First-principles data

Formula  Symmetry  System  Theory  Result  experiment
MgZnTe2  I-42d  -  DFT (r2SCAN)  a 6.313 angstrom; lattice parameter c 12.50 angstrom; ρ 4.599 g cm⁻³; average nearest-neighbor distance ⟨dNN⟩ 2.693 angstrom  -
rhombohedral Ca2NBr  R-3m  -  DFT (r2SCAN)  a 3.710 angstrom; lattice parameter c 20.60 angstrom; ρ 3.532 g cm⁻³; average nearest-neighbor distance ⟨dNN⟩ 2.618 angstrom  a = 3.717, c = 21.558 Å
In6AlAs6Sb  R3m  -  DFT (r2SCAN)  a 4.319 angstrom; lattice parameter c 74.33 angstrom; ρ 5.339 g cm⁻³; average nearest-neighbor distance ⟨dNN⟩ 2.635 angstrom  -
orthorhombic CuPtLa2  Amm2  (100)-plane biaxial strain: -1.2%  DFT (r2SCAN)  a 4.628 angstrom; cell length b 3.970 angstrom; lattice parameter c 10.91 angstrom; ρ 8.884 g cm⁻³; average nearest-neighbor distance ⟨dNN⟩ 2.953 angstrom; shortest Cu nearest-neighbour distance 2.854 angstrom  -